Simulation summary

tungsten molybdenum vanadium oxide (W2MoVO8) [Cmm2]
functional: r²SCAN
formation energy: -2.23 eV per atom

CaAg2GeF8 [Cmmm], neutral vacant F site (3-fold site), 24-atom host supercell
functional: WC
remark: doubtful
net spin moment of the cell: 0.185 μB
largest spin moment on one atom: 0.054 μB

rhodium silver silicide (Rh2AgSi) [P4/mmm]
functional: r²SCAN+SOC
remark: doubtful: it includes the strain energy of another functional's geometry
formation energy: -0.48 eV per atom

orthorhombic WP2, Te replacing P (4-fold site), substituted fraction x = 1/24
functional: HSE12s
density of states within about 0.4 eV of the Fermi level: 0.117 states/eV per atom